Simulation summary

With r²SCAN, we obtain for Sr2Ag3Au2 in C2/m a width of the photon-energy range with hyperbolic dispersion of 0.00 eV and a mean ε2 over 800–2500 nm (interband only, no Drude term) of 28.

Calculations on Ti2Mo3Si4 in P21/c, No. 14 with r²SCAN yield a number of 3d electrons per titanium atom in filled states of 2.9, a normalized first moment of the occupied Ti 3d projected density of states about EF of -2.32 eV, a number of 4d electrons per molybdenum atom in filled states of 5.6, a normalized first moment of the occupied Mo 4d projected density of states about EF of -3.12 eV, a number of 3p electrons per silicon atom in filled states of 2.8 and a normalized first moment of the occupied Si 3p projected density of states about EF of -4.23 eV.

With r2SCAN+rVV10 shifted to the HSE06 gap, we obtain for Ba2CuO2Br in R-3m, No. 166 an ordinary refractive index at 589 nm of 1.94 and a refractive index along the c axis at 589 nm of 1.86.

Calculations on Y3Pt2AuIn3 in P-62m with r²SCAN yield a Fermi-level DOS projected onto Y 4d orbitals (per eV per Y atom) of 0.64, a Fermi-level DOS projected onto Pt 5d orbitals (per eV per Pt atom) of 0.17, a Fermi-level DOS projected onto Au 5d orbitals (per eV per Au atom) of 0.060, a Fermi-level DOS projected onto In 5s orbitals (per eV per In atom) of 0.023 and a Fermi-level DOS projected onto In 5p orbitals (per eV per In atom) of 0.47.

Calculations on AgAsS2 in C2/c with r²SCAN yield a hole effective mass along the b axis of 0.99 m0, an effective mass of holes at an angle of 16° to [101] of 1.2 m0 and an effective mass of holes at an angle of 16° to [10−1] of 1.4 m0.

With r2SCAN shifted to the HSE06 gap, we obtain for Ag2PdIrF8 in P-1, No. 2 a refractive index extrapolated to infinite wavelength of 1.98, an ε∞ of 3.93, a n(589 nm) of 2.12, a birefringence in the long-wavelength limit of 0.371, a refractive-index anisotropy at 589 nm of 0.360 and an optical absorption edge at 1 μm⁻¹ (direct transitions only) of 1.73 eV.

With r²SCAN, we obtain for La5C2Cl9 in P-1 an E_hull of 0.0 meV per atom, a cohesion energy of 5.21 eV/atom and a density of 4.31 g/cc.

Calculations on Ag3IrCl7 in Cm, No. 8 with r2SCAN+rVV10 yield a number of 4d electrons per silver atom in filled states of 9.8, a normalized first moment of the occupied Ag 4d projected density of states about EF of -2.45 eV, a number of 5d electrons per iridium atom in filled states of 7.3, a normalized first moment of the occupied Ir 5d projected density of states about EF of -2.66 eV, a number of 3p electrons per chlorine atom in filled states of 5.4 and a normalized first moment of the occupied Cl 3p projected density of states about EF of -3.16 eV.